rhombohedral Sr4BaS5 [No. 166]; r2SCANh; theoretical minimum direct energy gap 3.74 eV; crystallographic density D_x 3.77 g/cm³; energy above the lowest-energy combination of other phases 9 meV atom⁻¹
monoclinic TiMgSrO4 [No. 11]; r2SCAN; theoretical minimum direct energy gap 3.90 eV